{"formula": "NbCu2Zn intermetallic", "sg": "P4/mmm, #123", "xc": "r²SCAN", "unscreened Drude plasma energy [eV]": 7.31, "unscreened plasma energy (minimum over polarisation directions) [eV]": 5.36, "first (lowest) plasmon energy [eV]": 14.27, "plasmonic figure of merit −ε′/ε″ at 633 nm": 0.48, "fraction of incident sunlight absorbed by an opaque specimen [%]": 32, "visible light transmittance of a 10 nm film [%]": 33}
{"formula": "CaMgNi3B", "sg": "P6/mmm", "xc": "r²SCAN", "Vzz(Mg) [×10²¹ V/m²]": -2.29, "ηQ(Mg)": 0.00, "size of the Mg NMR quadrupolar coupling CQ [MHz]": 11.0, "highest Mg NQR frequency [MHz]": 3.30, "Vzz(Ni) [×10²¹ V/m²]": 1.28, "ηQ(Ni)": 0.26}